| formula | space group | case | theory | remark | result |
|---|---|---|---|---|---|
| TiAl | P4/mmm, #123 | suspended 0.93 nm diameter [110]-oriented nanowire, indices of the four-atom cell, 12 atoms per repeat, as Al6Ti6, 300 K, current along the wire | r²SCAN | not checked against measurements; a lower magnetic state may have been missed; magnetic here, unlike the bulk, perhaps spuriously | ballistic conductance 3.00 G₀; ballistic conductance per unit cross-sectional area 0.339 ×10¹⁵ S/m²; (G_bal/A)/(G_bal/A)_bulk 0.403; CRTA conductivity divided by the bulk value at identical τ 0.268; ballistic conductance fraction max(G↑, G↓)/(G↑ + G↓) 50 % |
| WSi₂ | I4/mmm, #139 | suspended 2 nm diameter [110]-oriented nanowire, 106 atoms per repeat, as W36Si70, 300 K, current along the wire | r²SCAN | not checked against measurements | ballistic conductance 8.65 G₀; ballistic conductance per unit cross-sectional area 0.214 ×10¹⁵ S/m²; (G_bal/A)/(G_bal/A)_bulk 1.63; CRTA conductivity divided by the bulk value at identical τ 0.463 |
| TiSi₂ | Cmcm, #63 | suspended 1.36 nm diameter [100]-oriented nanowire, 36 atoms per repeat, as Ti12Si24, 300 K, current along the wire | r²SCAN | not checked against measurements; magnetic here, unlike the bulk, perhaps spuriously; functionals differ widely on its moments; its moments gain little, and may vanish with more k-points | ballistic conductance 9.24 G₀; ballistic conductance per unit cross-sectional area 0.495 ×10¹⁵ S/m²; (G_bal/A)/(G_bal/A)_bulk 1.37; CRTA conductivity divided by the bulk value at identical τ 0.794; relative contribution of the majority spin channel to the total ballistic conductance 47 % |
| OsSi | Pm3̄m, #221 | suspended 0.97 nm diameter [110]-oriented nanowire, 24 atoms per repeat, as Os12Si12, 300 K, current along the wire | PBEsol on rescaled r²SCAN geometries | not checked against measurements | ballistic conductance 6.95 G₀; ballistic conductance per unit cross-sectional area 0.735 ×10¹⁵ S/m²; (G_bal/A)/(G_bal/A)_bulk 1.56; CRTA conductivity divided by the bulk value at identical τ 0.729 |
| Os₂Al₃ | I4/mmm, #139 | suspended 0.99 nm diameter [110]-oriented nanowire, 25 atoms per repeat, as Al15Os10, 300 K, current along the wire | r²SCAN | not checked against measurements; partly reconstructed from the ideal cut; magnetic here, unlike the bulk, perhaps spuriously; functionals differ widely on its moments; another spin state competes | ballistic conductance Gb with EF shifted by -0.2 eV 4.03 G₀; ballistic conductance Gb with EF shifted by -0.1 eV 3.54 G₀; ballistic conductance Gb with EF shifted by +0.1 eV 3.15 G₀; ballistic conductance Gb with EF shifted by +0.2 eV 3.53 G₀ |
| Pd₂Al₃ | P3̄m1, #164 | suspended 0.63 nm diameter [0001]-oriented nanowire, 10 atoms per repeat, as Al6Pd4, 300 K, current along the wire | PBEsol on rescaled r²SCAN geometries | not checked against measurements; gapped, so only thermal carriers conduct and the value is very unsure | ballistic conductance 0.0273 G₀; ballistic conductance per unit cross-sectional area 0.0069 ×10¹⁵ S/m²; (G_bal/A)/(G_bal/A)_bulk 0.0150; CRTA conductivity divided by the bulk value at identical τ 0.0061 |
| Pt₂Si | I4/mmm, #139 | suspended 0.8 nm diameter [110]-oriented nanowire, 18 atoms per repeat, as Pt12Si6, 300 K, current along the wire | PBEsol + non-self-consistent spin-orbit coupling on rescaled r²SCAN geometries | not checked against measurements; gapped, so only thermal carriers conduct and the value is very unsure | ballistic conductance 0.644 G₀; ballistic conductance per unit cross-sectional area 0.101 ×10¹⁵ S/m²; (G_bal/A)/(G_bal/A)_bulk 0.196; CRTA conductivity divided by the bulk value at identical τ 0.0479 |
| Ni | Fm3̄m, #225 | suspended 0.87 nm diameter [110]-oriented nanowire, 14 atoms per repeat, 300 K, current along the wire | r²SCAN on rescaled PBEsol geometries | not checked against measurements | ballistic conductance 13.0 G₀; ballistic conductance per unit cross-sectional area 1.68 ×10¹⁵ S/m²; (G_bal/A)/(G_bal/A)_bulk 0.992; CRTA conductivity divided by the bulk value at identical τ 1.08; relative contribution of the majority spin channel to the total ballistic conductance 38 % |
| Ta₂Si | I4/mcm, #140 | suspended 0.85 nm diameter [001]-oriented nanowire, 18 atoms per repeat, as Ta12Si6, 300 K, current along the wire | r²SCAN | not checked against measurements; magnetic here, unlike the bulk, perhaps spuriously; functionals differ widely on its moments | ballistic conductance Gb with EF shifted by -0.2 eV 3.43 G₀; ballistic conductance Gb with EF shifted by -0.1 eV 2.66 G₀; ballistic conductance Gb with EF shifted by +0.1 eV 2.60 G₀; ballistic conductance Gb with EF shifted by +0.2 eV 2.54 G₀ |
| TaN | Fm3̄m, #225 | suspended 0.42 nm diameter [111]-oriented nanowire, 10 atoms per repeat, as Ta5N5, 300 K, current along the wire | r²SCAN | not checked against measurements | ballistic conductance Gb with EF shifted by -0.2 eV 0.0115 G₀; ballistic conductance Gb with EF shifted by -0.1 eV 0.0002 G₀; ballistic conductance Gb with EF shifted by +0.1 eV 0.0002 G₀; ballistic conductance Gb with EF shifted by +0.2 eV 0.0075 G₀ |
| Pt₂Al₃ | P3̄m1, #164 | suspended 1.03 nm diameter [101̄0]-oriented nanowire, 38 atoms per repeat, as Al22Pt16, 300 K, current along the wire | PBEsol on rescaled r²SCAN geometries | not checked against measurements | ballistic conductance 4.67 G₀; ballistic conductance per unit cross-sectional area 0.437 ×10¹⁵ S/m²; (G_bal/A)/(G_bal/A)_bulk 0.899; CRTA conductivity divided by the bulk value at identical τ 0.455 |
| PdSi | Pnma, #62 | suspended 0.93 nm diameter [001]-oriented nanowire, 28 atoms per repeat, as Pd14Si14, 300 K, current along the wire | PBEsol + non-self-consistent spin-orbit coupling on rescaled r²SCAN geometries | not checked against measurements; partly reconstructed from the ideal cut | ballistic conductance Gb with EF shifted by -0.2 eV 1.99 G₀; ballistic conductance Gb with EF shifted by -0.1 eV 1.96 G₀; ballistic conductance Gb with EF shifted by +0.1 eV 1.98 G₀; ballistic conductance Gb with EF shifted by +0.2 eV 2.62 G₀ |
| Mo3Al | Pm-3n | free-standing 0.74 nm diameter [111] nanowire, 24 atoms per repeat, as Al6Mo18, 300 K, current along the wire | RPBE on rescaled r²SCAN geometries | not checked against measurements; functionals differ widely on its moments | ballistic conductance 3.88 G₀; ballistic conductance per unit cross-sectional area 0.696 ×10¹⁵ S/m²; (G_bal/A)/(G_bal/A)_bulk 1.39; CRTA conductivity divided by the bulk value at identical τ 1.15 |
| Nb₃Al | Pm3̄n, #223 | suspended 0.63 nm diameter [111]-oriented nanowire, 16 atoms per repeat, as Al4Nb12, 300 K, current along the wire | r²SCAN | not checked against measurements; partly reconstructed from the ideal cut; magnetic here, unlike the bulk, perhaps spuriously; functionals differ widely on its moments; its moments gain little, and may vanish with more k-points; gapped, so only thermal carriers conduct and the value is very unsure | ballistic conductance 0.288 G₀; ballistic conductance per unit cross-sectional area 0.0713 ×10¹⁵ S/m²; (G_bal/A)/(G_bal/A)_bulk 0.0697; CRTA conductivity divided by the bulk value at identical τ 0.0329; ballistic conductance fraction max(G↑, G↓)/(G↑ + G↓) 54 % |
| W₂N | I4₁/amd, #141 | suspended 0.8 nm diameter [100]-oriented nanowire, 18 atoms per repeat, as W12N6, 300 K, current along the wire | PBEsol + non-self-consistent spin-orbit coupling on rescaled r²SCAN geometries | not checked against measurements; partly reconstructed from the ideal cut | ballistic conductance 4.20 G₀; ballistic conductance per unit cross-sectional area 0.649 ×10¹⁵ S/m²; (G_bal/A)/(G_bal/A)_bulk 0.729; CRTA conductivity divided by the bulk value at identical τ 0.538 |
| TaSi₂ | P6₂22, #180 | suspended 1.18 nm diameter [21̄1̄0]-oriented nanowire, 36 atoms per repeat, as Ta12Si24, 300 K, current along the wire | RPBE on rescaled r²SCAN geometries | not checked against measurements; partly reconstructed from the ideal cut | ballistic conductance Gb with EF shifted by -0.2 eV 3.47 G₀; ballistic conductance Gb with EF shifted by -0.1 eV 3.48 G₀; ballistic conductance Gb with EF shifted by +0.1 eV 2.21 G₀; ballistic conductance Gb with EF shifted by +0.2 eV 2.22 G₀ |
| Re | P6₃/mmc, #194 | suspended 1.05 nm diameter [101̄0]-oriented nanowire, 28 atoms per repeat, 300 K, current along the wire | PBEsol + non-self-consistent spin-orbit coupling on rescaled r²SCAN geometries | not checked against measurements; functionals differ widely on its moments | ballistic conductance 5.86 G₀; ballistic conductance per unit cross-sectional area 0.531 ×10¹⁵ S/m²; (G_bal/A)/(G_bal/A)_bulk 0.545; CRTA conductivity divided by the bulk value at identical τ 0.194 |
| OsAl | Pm-3m | free-standing 0.57 nm diameter [111] nanowire, 10 atoms per repeat, as Al5Os5, 300 K, current along the wire | RPBE on rescaled r²SCAN geometries | not checked against measurements; partly reconstructed from the ideal cut; functionals differ widely on its moments | ballistic conductance Gb with EF shifted by -0.2 eV 2.80 G₀; ballistic conductance Gb with EF shifted by -0.1 eV 2.49 G₀; ballistic conductance Gb with EF shifted by +0.1 eV 2.53 G₀; ballistic conductance Gb with EF shifted by +0.2 eV 1.89 G₀ |
| Al3Ir | P63/mmc | free-standing 0.43 nm diameter [2-1-10] nanowire, 4 atoms per repeat, as Al3Ir, 300 K, current along the wire | RPBE on rescaled r²SCAN geometries | not checked against measurements; run without spin, though it may be magnetic | ballistic conductance 1.86 G₀; ballistic conductance per unit cross-sectional area 0.984 ×10¹⁵ S/m²; (G_bal/A)/(G_bal/A)_bulk 3.80; CRTA conductivity divided by the bulk value at identical τ 4.53 |
| Au | Fm3̄m, #225 | suspended 2.05 nm diameter [110]-oriented nanowire, 55 atoms per repeat, 300 K, current along the wire | PBEsol on rescaled r²SCAN geometries | not checked against measurements | ballistic conductance Gb with EF shifted by -0.2 eV 36.8 G₀; ballistic conductance Gb with EF shifted by -0.1 eV 36.4 G₀; ballistic conductance Gb with EF shifted by +0.1 eV 36.7 G₀; ballistic conductance Gb with EF shifted by +0.2 eV 36.3 G₀ |